Calculated properties

Q: What does r²SCAN+rVV10 give for FeNaSe$_2$ [R3]?
A: The ρ is 3.64 g/cm^3, the decomposition energy (negative if stable) is 113 meV atom⁻¹ and the cohesive energy per atom is 3.52 eV per atom.

Q: What does r²SCAN give for Ti$_6$Ge [C2/c] (remark: the magnetic order is undecided)?
A: The net magnetic moment μ is 0.00 μB per atom.

Q: What does r²SCAN+rVV10 give for Sn$_3$In$_4$O$_{12}$ [P-1] (treated as non-magnetic)?
A: The formation enthalpy is -1.90 eV per atom.

Q: What does r²SCAN give for SrCa2Fe6As6 [C2/m]?
A: The bulk modulus K is 62 GPa.

Task: estimate the DFT (HSE06) result for CuMo2F8 [P2/m] (start: HSE06).
Answer: HSE06 generalized Kohn–Sham gap underlying the G₀W₀ calculation 1.99 eV

Q: What does r²SCAN+rVV10 give for RuSnSi2As5 [Pbca]?
A: The formation enthalpy is -0.09 eV per atom.

Q: What does r²SCAN+rVV10 give for Bi2GeS5 [P21/c]?
A: The formation enthalpy is -0.42 eV per atom.

Task: estimate the r²SCAN result for Sn$_2$AgHf [Pmma].
Answer: formation enthalpy -0.15 eV per atom

Task: estimate the r²SCAN result for HfInAg$_3$O$_5$ [P-31m].
Answer: formation enthalpy -1.66 eV per atom

Task: estimate the r²SCAN result for IrMg$_3$O$_6$ [Ia-3].
Answer: largest site-resolved magnetic moment 1.14 μB, magnetization 0.00 T and ferromagnetic stabilization energy relative to the lowest competing magnetic order -73 meV per magnetic atom

Q: What does HSE give for Be$_7$C$_2$N$_2$ [R3m]?
A: The calculated bandgap is 1.93 eV.

Q: What does AMSET (on r²SCAN's bands) give for Ag$_2$SrS$_2$ [I4$_1$/amd] (light: 405, lifetime: 1, gap: HSE06, bands: semilocal)?
A: The μ$_n$ in the cell is 33.5 cm2/V·s and the μ$_p$ in the cell is 7.4 cm2/V·s.

Task: estimate the r²SCAN+U result for Co2IrO4 [C2221].
Answer: formation enthalpy -1.10 eV per atom

Q: What does r²SCAN+U give for MgMn2MoO6 [Ibca]?
A: The largest site-resolved magnetic moment is 4.08 μB, the magnetization is 0.00 T and the ferromagnetic stabilization energy relative to the lowest competing magnetic order is -3 meV per magnetic atom.

Task: estimate the r²SCAN result for MoZn$_3$O$_6$ [Pban].
Answer: calculated bandgap 2.23 eV

Task: estimate the r²SCAN result for MnVB$_2$ [Amm2].
Answer: shear modulus μ 208 GPa and Young's modulus of elasticity 481 GPa

Task: estimate the r²SCAN+U result for Cr$_5$La$_5$O$_{14}$ [C2/c].
Answer: formation enthalpy -3.10 eV per atom

Q: What does r²SCAN give for FeMo$_4$W [P4/mmm]?
A: The formation enthalpy is 0.09 eV per atom.

Q: What does r²SCAN give for CuLaBaF$_7$ [P-1]?
A: The formation enthalpy is -3.61 eV per atom.

Q: What does the RPA on formation and cohesion (on r²SCAN's orbitals) give for cubic Laves phase Pt$_2$Sr?
A: The compound formation energy from RPA total energies is -0.89 eV per atom and the E$_{coh}$ (RPA) is 5.12 eV per atom.

Task: estimate the r²SCAN+DMFT at 600 K with a fixed double counting, paramagnetic result for Al$_5$CrNb$_{12}$C$_6$ [P-62m] (double counting: fixed, bands: r2scan, kelvin: 600).
Answer: paramagnetic DMFT band gap 0.0 eV, DMFT local moment m$_{loc}$ on long timescales 1.91 μB and DMFT local moment μ$_{loc}$ (instantaneous) 2.82 μB

Q: What does r²SCAN give for CoMnAs [P-62m]?
A: The atomic volume is 13.2 A^3/atom.

Task: estimate the r²SCAN+rVV10 result for α-SnSe [Pnma].
Answer: formation enthalpy -0.48 eV per atom
Experiment gives it a formation enthalpy of -94.1 kJ/mol, or -0.488 eV/atom (298 K).

Task: estimate the a learned potential, on a structure that the potential relaxed and DFT didn't result for Be$_2$Pd$_2$Fe [I4/mmm].
Answer: V$_{MLIP}$ (MLIP-relaxed geometry, not DFT-relaxed) 12.33 A^3/atom, formation energy from a machine-learning potential on its own relaxed structure without DFT relaxation -0.077 eV per atom and machine-learned force field energy above the hull of competing phases (MLFF-optimised geometry, not optimised by DFT) 428 meV atom⁻¹